Calculated properties

Q: What does transition-state theory on rev-vdW-DF2//r2SCAN+rVV10 give for benzenethiol adsorbed on amorphous Si3N4 with 4.3 NH2 and 4.3 NH per nm² (1.16 nm² cell) (remark: not checked against measurements; one patch of a glass that a learned potential made; the slab has a lower form)?
A: The Arrhenius activation energy of molecular desorption at 250 °C is 0.65 eV, the common logarithm of k_des in s⁻¹ for the molecularly adsorbed species leaving intact at 150 °C is 9.5, the common logarithm of k_des in s⁻¹ for the molecularly adsorbed species leaving intact at 250 °C is 11.0, the common logarithm of k_des in s⁻¹ for the molecularly adsorbed species leaving intact at 350 °C is 12.0 and the common logarithm of k_des in s⁻¹ for the molecularly adsorbed species leaving intact at 450 °C is 12.7.

Task: estimate the transition-state theory on HSE06-D3(BJ)//r2SCAN+rVV10 result for tetrakis(ethylmethylamido)hafnium adsorbed on a full inhibitor layer of aniline (bound by aniline + OH* → C6H6N* + H2O; 4.2 per nm²), less one molecule per cell, on non-crystalline HfO2 with 6.7 surface OH groups per square nanometer (1.19 nm² cell) (remark: not checked against measurements; crowded by its periodic images; one patch of a glass that a learned potential made; with estimated vibrations).
Answer: Arrhenius activation energy of molecular desorption at 250 °C 0.92 eV, common logarithm of k_des in s⁻¹ for the molecularly adsorbed species leaving intact at 150 °C 9.4, common logarithm of k_des in s⁻¹ for the molecularly adsorbed species leaving intact at 250 °C 11.6 and common logarithm of k_des in s⁻¹ for the molecularly adsorbed species leaving intact at 350 °C 13.0

Task: estimate the transition-state theory on HSE06-D3(BJ)//r2SCAN+rVV10 result for RuO4 adsorbed on a full inhibitor layer of methanesulfonic acid (bound by MeSO3H + OH* → CH3SO3* + H2O; 3.4 per nm²) on non-crystalline SiO2 with 4.1 surface OH groups per square nanometer (1.45 nm² cell) (remark: not checked against measurements; one patch of a glass that a learned potential made; the slab has a lower form; with estimated vibrations).
Answer: Arrhenius activation energy of molecular desorption at 250 °C 0.46 eV, common logarithm of k_des in s⁻¹ for the molecularly adsorbed species leaving intact at 150 °C 9.9, common logarithm of k_des in s⁻¹ for the molecularly adsorbed species leaving intact at 250 °C 11.0 and common logarithm of k_des in s⁻¹ for the molecularly adsorbed species leaving intact at 350 °C 11.7

Q: What does transition-state theory on optB88-vdW//r2SCAN+rVV10 give for (cyclopentadienyl)tris(dimethylamido)hafnium adsorbed on a full inhibitor layer of N,N-dimethylaniline (bound by PhNMe2 → C8H10N* + ½ H2; 2.0 per nm²) on clean (110) surface of tungsten (1.48 nm² cell) (remark: not checked against measurements; with estimated vibrations)?
A: The Arrhenius activation energy of molecular desorption at 250 °C is 0.99 eV, the common logarithm of k_des in s⁻¹ for the molecularly adsorbed species leaving intact at 150 °C is 7.3, the common logarithm of k_des in s⁻¹ for the molecularly adsorbed species leaving intact at 250 °C is 9.6 and the common logarithm of k_des in s⁻¹ for the molecularly adsorbed species leaving intact at 350 °C is 11.1.

Task: estimate the transition-state theory on r2SCAN+rVV10 result for MoCl5 adsorbed on a full inhibitor layer of butanal (bound by butanal → C4H7O* + ½ H2; 5.6 per nm²) on bare TiN(100) surface (1.78 nm² cell) (remark: not checked against measurements; each molecule is taken to wait as the bound ion; the adsorbed precursor is ionized, so this holds only at about one per cell; with estimated vibrations).
Answer: Arrhenius activation energy of molecular desorption at 400 °C 1.35 eV, log10 A (s⁻¹), molecular desorption, 400 °C 16.8, common logarithm of k_des in s⁻¹ for the molecularly adsorbed species leaving intact at 250 °C 3.8, common logarithm of k_des in s⁻¹ for the molecularly adsorbed species leaving intact at 400 °C 6.7 and common logarithm of k_des in s⁻¹ for the molecularly adsorbed species leaving intact at 550 °C 8.5

Task: estimate the transition-state theory on r2SCAN+rVV10 result for HfCl4 adsorbed on a full inhibitor layer of ethanol (bound by EtOH + OH* → C2H5O* + H2O; 4.1 per nm²), less one molecule per cell, on amorphous TiO2 with 4.1 OH per nm² (1.46 nm² cell) (remark: not checked against measurements; one patch of a glass that a learned potential made; with estimated vibrations).
Answer: Arrhenius activation energy of molecular desorption at 250 °C 2.09 eV, log10 A (s⁻¹), molecular desorption, 250 °C 17.8, common logarithm of k_des in s⁻¹ for the molecularly adsorbed species leaving intact at 150 °C -7.1, common logarithm of k_des in s⁻¹ for the molecularly adsorbed species leaving intact at 250 °C -2.3 and common logarithm of k_des in s⁻¹ for the molecularly adsorbed species leaving intact at 350 °C 0.9

Task: estimate the transition-state theory on rev-vdW-DF2//r2SCAN+rVV10 result for (tert-butylimido)tris(dimethylamido)tantalum adsorbed on clean (0001) surface of ruthenium (1.01 nm² cell) (remark: this method missed its lab check on desorption; crowded by its periodic images).
Answer: Arrhenius activation energy of molecular desorption at 250 °C 3.30 eV, common logarithm of k_des in s⁻¹ for the molecularly adsorbed species leaving intact at 150 °C -15.7, common logarithm of k_des in s⁻¹ for the molecularly adsorbed species leaving intact at 250 °C -8.1, common logarithm of k_des in s⁻¹ for the molecularly adsorbed species leaving intact at 350 °C -3.1 and common logarithm of k_des in s⁻¹ for the molecularly adsorbed species leaving intact at 450 °C 0.6

Task: estimate the transition-state theory on optB88-vdW//r2SCAN+rVV10 result for trimethylaluminium adsorbed on a full inhibitor layer of bis(dimethylamino)dimethylsilane (bound by SiMe2(NMe2)2 + H* → SiC4H12N* + C2H7N; 1.8 per nm²), less one molecule per cell, on non-crystalline Al2O3 with 7.2 surface OH groups per square nanometer (1.11 nm² cell) (remark: not checked against measurements; one patch of a glass that a learned potential made; the slab has a lower form; with estimated vibrations).
Answer: Arrhenius activation energy of molecular desorption at 250 °C 1.71 eV, common logarithm of k_des in s⁻¹ for the molecularly adsorbed species leaving intact at 150 °C -0.8, common logarithm of k_des in s⁻¹ for the molecularly adsorbed species leaving intact at 250 °C 3.1 and common logarithm of k_des in s⁻¹ for the molecularly adsorbed species leaving intact at 350 °C 5.7

Q: What does transition-state theory on r2SCAN+rVV10 give for HfCl4 adsorbed on a full inhibitor layer of 1,3-dimethylimidazol-2-ylidene (bound by IMe → C5H7N2* + ½ H2; 3.4 per nm²) on clean (111) surface of copper (1.48 nm² cell) (remark: not checked against measurements; the adsorbed precursor has a lower state, perhaps behind a barrier; with estimated vibrations)?
A: The Arrhenius activation energy of molecular desorption at 250 °C is 0.69 eV, the log10 A (s⁻¹), molecular desorption, 250 °C is 16.8, the common logarithm of k_des in s⁻¹ for the molecularly adsorbed species leaving intact at 150 °C is 8.6, the common logarithm of k_des in s⁻¹ for the molecularly adsorbed species leaving intact at 250 °C is 10.2 and the common logarithm of k_des in s⁻¹ for the molecularly adsorbed species leaving intact at 350 °C is 11.2.

Q: What does transition-state theory on ωB97M-V//r2SCAN+rVV10 give for (dimethylamino)trimethylsilane adsorbed on hydroxylated wurtzite ZnO(0001), with 5.6 bridging OH per nm² (1.08 nm² cell) (remark: not checked against measurements; includes a rearrangement of the surface; the polar slab has an unscreened field)?
A: The Arrhenius activation energy of molecular desorption at 250 °C is 0.87 eV, the common logarithm of k_des in s⁻¹ for the molecularly adsorbed species leaving intact at 150 °C is 8.7, the common logarithm of k_des in s⁻¹ for the molecularly adsorbed species leaving intact at 250 °C is 10.7, the common logarithm of k_des in s⁻¹ for the molecularly adsorbed species leaving intact at 350 °C is 12.0 and the common logarithm of k_des in s⁻¹ for the molecularly adsorbed species leaving intact at 450 °C is 12.9.

Q: What does transition-state theory on optB88-vdW//r2SCAN+rVV10 give for bis(ethylcyclopentadienyl)ruthenium adsorbed on a full inhibitor layer of aniline (bound by aniline → C6H6N* + ½ H2; 3.4 per nm²) on bare WC(0001), ending in W (0.88 nm² cell) (remark: not checked against measurements; crowded by its periodic images; with estimated vibrations)?
A: The Arrhenius activation energy of molecular desorption at 250 °C is 1.17 eV, the common logarithm of k_des in s⁻¹ for the molecularly adsorbed species leaving intact at 150 °C is 4.2, the common logarithm of k_des in s⁻¹ for the molecularly adsorbed species leaving intact at 250 °C is 6.9 and the common logarithm of k_des in s⁻¹ for the molecularly adsorbed species leaving intact at 350 °C is 8.7.

Q: What does transition-state theory on optB88-vdW//r2SCAN+rVV10 give for (1-ethyl-1,4-cyclohexadiene)(ethylbenzene)ruthenium adsorbed on Cu native-oxide surrogate, Cu2O(100) with 5.6 bridging OH per square nanometer (1.43 nm² cell) (remark: not checked against measurements; crowded by its periodic images)?
A: The Arrhenius activation energy of molecular desorption at 250 °C is 1.13 eV, the common logarithm of k_des in s⁻¹ for the molecularly adsorbed species leaving intact at 150 °C is 5.2, the common logarithm of k_des in s⁻¹ for the molecularly adsorbed species leaving intact at 250 °C is 7.8, the common logarithm of k_des in s⁻¹ for the molecularly adsorbed species leaving intact at 350 °C is 9.5 and the common logarithm of k_des in s⁻¹ for the molecularly adsorbed species leaving intact at 450 °C is 10.7.